- Al3Zr [I4/mmm, #139], D023 structure: r²SCAN bulk DOS at the Fermi level 0.238 states/(eV atom)